First-principles data

Cs3Li3P2 (space group R-3m)
functional: MACE-MPA-0 (machine-learned potential)
mean atomic volume: 32.4 Å^3/atom

GeIr4Si (space group P4/mmm)
functional: r²SCAN
enthalpy of formation: -0.28 eV/atom

GeMg2Sb4Si (space group I-4)
functional: r²SCAN+rVV10
mean atomic volume: 30.5 Å^3/atom

MoPd4 (space group R-3m)
functional: r²SCAN
minimum optical phonon frequency ω_min at the Γ point (imaginary modes negative): 54.12 cm^-1